Calculated properties

r2SCAN+rVV10 gives AuGeF6 (space group P-1) a mean Bader basin volume V_Bader of Au of 18.5 Å³, a mean Bader basin volume V_Bader of Ge of 5.5 Å³ and a mean Bader basin volume V_Bader of F of 13.1 Å³. r²SCAN predicts that monoclinic Ga₃CuHf₃ (space group C2/m) has a mean Bader basin volume V_Bader of Hf of 15.8 Å³, a mean Bader basin volume V_Bader of Cu of 15.6 Å³ and a mean Bader basin volume V_Bader of Ga of 19.5 Å³.